[r2SCAN with HSE06 band edges] ZnSe (zinc selenide), Ta-for-Zn substitution (remark: further charges may be stable): 300 K emission peak width (FWHM) for capture of a CBM electron by the +2 charge state = 0.30 eV
[DFT (r2SCAN)] Ca2MnAlO5 (space group Ima2), (110) surface, ending in half a plane of Mn over CaO: E_surf = 1.4 J m⁻²